First-principles data

LAK on r²SCAN geometries predicts that an In atom (bonded to 6 O; 3.88 Å from the defect) at interstitial H (charge -1; as a hydroxyl; nearest metals Ga at 2.3 Å, In at 2.4 Å, In at 2.5 Å, In at 2.7 Å and In at 2.8 Å) in amorphous InGaO_x (In/Ga = 2/1) (remark: such values missed their lab check, which had only other elements; a learned potential made the glass; it may ionize in a larger cell; metals trap two of the electrons, and in HSE06 such forms are almost never as stable as charge +1; the sign means little, as η is near 1) has a ¹¹⁵In C_Q of 156 MHz.
HSE06 on r²SCAN geometries gives an In atom (bonded to 5 O; 3.88 Å from the defect) at an O vacancy holding one H (charge +1; as H on metal; the missing O was bonded to 2 In and 1 Zn; nearest metals Zn at 1.9 Å, In at 2.2 Å, In at 2.6 Å, Zn at 2.7 Å and In at 3.3 Å) in amorphous In-Zn oxide (In:Zn = 5:1) (remark: such values missed their lab check, which had only other elements; a learned potential made the glass; includes a lasting rearrangement of the glass; the sign means little, as η is near 1) a ¹¹⁵In C_Q of -205 MHz.